Computed values

[HSE06 hybrid DFT] AlN, complex formed by a Be atom occupying an Al lattice site and a Ti atom occupying an Al lattice site, charge -1, spin 1/2, about Cs symmetry, nucleus: Al with 4 N at 1.85 to 1.90 Å, 3.22 Å from the atom with the most spin, mean of 2 alike (remark: the isotropic part lacks core polarization): ²⁷Al isotropic hyperfine coupling constant = 8.58 MHz, b(²⁷Al) = (A_∥ − A_iso)/2 = 0.86 MHz
[DD-PBE0 on HSE06 geometries] θ-Al₂O₃, complex formed by an Al vacancy and a H interstitial, charge -1, spin 1/2, on the Al site with 4 O at a mean 1.77 Å, about Cs symmetry, nucleus: Al with 6 O at 1.87 to 1.97 Å, part of the defect, 3.56 Å from the atom with the most spin (remark: the isotropic part lacks core polarization): ²⁷Al isotropic hyperfine coupling constant = -0.41 MHz, b(²⁷Al) = (A_∥ − A_iso)/2 = 0.44 MHz